{"compound": "Ir3Ge", "space_group": "I4/mcm", "method": "r²SCAN", "density of states within about 0.4 eV of the Fermi level [states/eV per atom]": 0.573, "highest zone-centre vibration of the computed cell [cm⁻¹]": 290.7}
{"compound": "TaMo₂WN₄", "space_group": "Amm2", "method": "SCAN", "density of states within about 0.4 eV of the Fermi level [states/eV per atom]": 0.410}
{"compound": "Ba₂PdCuP₂", "space_group": "Amm2", "method": "HSE06", "remark": "doubtful", "density of states within about 0.4 eV of the Fermi level [states/eV per atom]": 0.213}
{"compound": "CuPbSb", "space_group": "P2₁3", "method": "LAK", "density of states within about 0.4 eV of the Fermi level [states/eV per atom]": 0.505}